{"formula": "B3-type GaN with cation-site occupancies of 8.33% Zn and 8.33% Ge", "case": "zero stress, one Ga40Zn4Ge4N48 special quasirandom structure (SQS)", "xc": "r2SCAN meta-GGA", "remark": "not checked against measurements", "energy referenced to the wurtzite polymorph [meV per formula unit]": -6.9}